compound & symmetry & case & functional & remark & A$_{iso}$(⁵⁷Fe) [MHz] & axial component T of the ⁵⁷Fe hyperfine tensor (A∥ = a$_{iso}$ + 2T) [MHz] \\
\hline
beta-gallium(III) oxide & C2/m, no. 12 & complex formed by a substitutional Ge impurity at the Ga site and a substitutional Fe impurity at the Ga site, charge +1, spin 5/2, on the Ga site with 4 O at a mean 1.84 Å and the Ga site with 6 O at a mean 2.00 Å, about C1 symmetry, nucleus: Fe with 6 O at 1.93 to 2.22 Å, part of the defect and with the most spin & r2SCAN on HSE06 geometries & transition-metal guests' couplings missed their lab check; the orbital term is left out, and may be large & -16.4 & 0.14 \\
3C-silicon carbide & F$\bar{4}$3m, no. 216 & substitutional Fe impurity at the Si site, 3C polytype, charge +2, spin 1, about Td symmetry, nucleus: Fe with 4 C at 1.91 Å, part of the defect and with the most spin & PBEsol on HSE06 geometries & transition-metal guests' couplings missed their lab check; may be spin-contaminated; the orbital term is left out, and may be large & -8.49 & 0.00 \\
cubic diamond (carbon) & - & Fe on a lattice site, charge -1, spin 1/2, about C3v symmetry, nucleus: Fe with 4 C at 1.75 Å, part of the defect and with the most spin & r2SCAN on HSE06 geometries & transition-metal guests' couplings missed their lab check; the orbital term is left out, and may be large & 1.32 & 19.4 \\
wurtzite gallium nitride & - & complex formed by a substitutional Sc impurity at the Ga site and a substitutional Fe impurity at the Ga site, charge +1, spin 2, about C1 symmetry, nucleus: Fe with 4 N at 1.87 to 1.94 Å, part of the defect and with the most spin & DFT-HSE06 & transition-metal guests' couplings missed their lab check; the orbital term is left out, and may be large & -13.8 & 2.03 \\